Calculated properties

| compound | symmetry | system | method | result |
|---|---|---|---|---|
| CuNbSe$_{2}$ (11$\bar{2}$0) surface | P6$_{3}$mc, #186 | 3.5-Å-thick slab | r²SCAN | nearest-neighbor distance averaged over all atoms 2.405 Å; extent of the slab's atomic coordinates along the surface normal 2.721 Å; shortest interatomic distance d$_{min}$ 2.351 Å |
| Hf2NbGe | P4/mmm | (110) surface, 4.9 Å film | r²SCAN | nearest-neighbor distance averaged over all atoms 2.839 Å; extent of the slab's atomic coordinates along the surface normal 2.911 Å; shortest interatomic distance d$_{min}$ 2.811 Å |
| Cu$_{2}$La$_{2}$CaO$_{6}$ (101) surface | I4/mmm, #139 | 3.7-Å-thick slab | r²SCAN | nearest-neighbor distance averaged over all atoms 2.088 Å; extent of the slab's atomic coordinates along the surface normal 3.950 Å; shortest interatomic distance d$_{min}$ 1.904 Å |
| V4C3 | R-3m | (10-11) surface, 10.0 Å film | r²SCAN | nearest-neighbor distance averaged over all atoms 1.965 Å; extent of the slab's atomic coordinates along the surface normal 9.538 Å; shortest interatomic distance d$_{min}$ 1.875 Å |
| AlPd$_{8}$Fe$_{2}$ (100) surface | C2/m, #12 | 19.8-Å-thick slab | r²SCAN | nearest-neighbor distance averaged over all atoms 2.580 Å; extent of the slab's atomic coordinates along the surface normal 18.43 Å; shortest interatomic distance d$_{min}$ 2.455 Å |
| Cu$_{3}$SrGe$_{2}$ (100) surface | C2/m, #12 | 21.3-Å-thick slab | r²SCAN | nearest-neighbor distance averaged over all atoms 2.553 Å; extent of the slab's atomic coordinates along the surface normal 19.76 Å; shortest interatomic distance d$_{min}$ 2.378 Å |
| AuTi$_{4}$C$_{2}$As (11$\bar{2}$0) surface | P$\bar{6}$m2, #187 | 4.6-Å-thick slab | r²SCAN | nearest-neighbor distance averaged over all atoms 2.200 Å; extent of the slab's atomic coordinates along the surface normal 3.846 Å; shortest interatomic distance d$_{min}$ 1.979 Å |
| Ti$_{3}$Sb (111) surface | Pm$\bar{3}$m, #221 | 9.5-Å-thick slab | r²SCAN | nearest-neighbor distance averaged over all atoms 2.802 Å; extent of the slab's atomic coordinates along the surface normal 7.718 Å; shortest interatomic distance d$_{min}$ 2.763 Å |
| PdLa$_{2}$Ca (100) surface | Pnma, #62 | 11.1-Å-thick slab | r²SCAN | nearest-neighbor distance averaged over all atoms 2.948 Å; extent of the slab's atomic coordinates along the surface normal 10.81 Å; shortest interatomic distance d$_{min}$ 2.866 Å |
| Hf$_{2}$SiAsTe$_{2}$ | P$\bar{4}$m2, #115 | sheet, 2L | r²SCAN+D3(BJ) | nearest-neighbor distance averaged over all atoms 2.777 Å; out-of-plane distance between the outermost atoms 16.86 Å; mean interlayer d-spacing 10.01 Å |
| TlMnSbI6 | P312 | (11-20) surface, 7.5 Å film | HSE | nearest-neighbor distance averaged over all atoms 2.809 Å; extent of the slab's atomic coordinates along the surface normal 6.923 Å; shortest interatomic distance d$_{min}$ 2.657 Å |
| SnZnBa (11$\bar{2}$0) surface | P6$_{3}$/mmc, #194 | 4.6-Å-thick slab | r²SCAN | nearest-neighbor distance averaged over all atoms 2.834 Å; extent of the slab's atomic coordinates along the surface normal 2.412 Å; shortest interatomic distance d$_{min}$ 2.545 Å |
| YSc4Pd5 | P4/mmm | (110) surface, 9.4 Å film | r²SCAN | nearest-neighbor distance averaged over all atoms 2.737 Å; extent of the slab's atomic coordinates along the surface normal 7.490 Å; shortest interatomic distance d$_{min}$ 2.665 Å |
| Nb6Cu7 | R-3m | (10-11) surface, 4.2 Å film | r²SCAN | nearest-neighbor distance averaged over all atoms 2.444 Å; extent of the slab's atomic coordinates along the surface normal 3.097 Å; shortest interatomic distance d$_{min}$ 2.304 Å |
| BiSbSeTe$_{2}$ | Cm, #8 | sheet, 1-layer | r²SCAN+D3(BJ) | nearest-neighbor distance averaged over all atoms 2.955 Å; out-of-plane distance between the outermost atoms 7.398 Å; a-axis length 4.233 Å; unit-cell edge length b 22.05 Å |
| SnPb$_{4}$S$_{4}$Se (010) surface | Cm, #8 | 4.2-Å-thick slab | HSE | nearest-neighbor distance averaged over all atoms 2.690 Å; extent of the slab's atomic coordinates along the surface normal 2.345 Å; shortest interatomic distance d$_{min}$ 2.613 Å |